DFT (r2SCAN) gives an O vacancy with added 2 F near the interface of Al2O3 on 4H-SiC(0001) (0.8 Å into the amorphous Al2O3 from interface 1, the Si face, (0001), of 4H-SiC against Al2O3) (remark: one site in one model; a lower structure may be missing; includes a wider rearrangement of the stack; not checked against measurements) a binding energy (positive if bound) relative to 2 separate atoms of interstitial F 2.8 Å into the amorphous Al2O3 (Fermi level at the VBM of 4H-SiC) of 2.79 eV.